Computed values

[r2SCAN+rVV10] film of Ti3SiC2 (0001) (P6_3/mmc) on NiSi2 (110) (Fm-3m): work of separation per unit area = 4.33 J/m^2, closest atomic contact across the interface = 2.44 Å, work function difference (Ti3SiC2 minus NiSi2) = 0.116 eV
[r2SCAN+rVV10] Cmcm ScGe2(010) on Fm-3m Cu(100): work of separation per unit area = 2.98 J/m^2, closest atomic contact across the interface = 2.40 Å, work function difference (ScGe2 minus Cu) = 0.574 eV